NbRhAl2 (#123) | DFT-PBEsol (remark: without LO-TO splitting) | highest zone-center phonon frequency: 378 cm⁻¹
Ag4Cu3Al (#160) | SevenNet-0 (machine-learned potential) (remark: without LO-TO splitting) | highest zone-center phonon frequency: 311 cm⁻¹